Computed values

Crystal	Functional	Remark	p-type Schottky barrier height [eV]
W on amorphous HfO2	r2SCAN with HSE06 band edges	a learned potential made the glass; doubtful	3.97